Computed values

At the r2SCAN+rVV10 level, the polar Pca2₁ phase of Hf0.5Zr0.5O2 with 3.12 cat.% Sr and compensating vacancies on 1.56% of O sites ((111) film at +3% biaxial strain, one quasi-random Zr16Hf15SrO63 cell) shows an avg. polar displacement of anions vs. ideal fluorite lattice sites of 0.239 Å.